Simulation summary

DFT (PBEsol) run on interstitial H at the asymmetric 70° grain boundary (10 -6 -4 1)/(8 -6 -2 -9) in hcp Ru, site ranked 3 of 112 from the most stable by a learned potential, 0.99 solute atoms per nm² (remark: not checked against measurements) finished: energy of segregation from the most favorable bulk Ru site (negative for exothermic segregation) = -0.36 eV